HSE06 hybrid DFT gives CdK2NiS4Sr (space group Cm) (remark: doubtful: it includes the strain energy of another functional's geometry) a mixing enthalpy with respect to C2/m K2SrCd2S4 and C2/m K2SrNi2S4 of -17.68 meV/atom.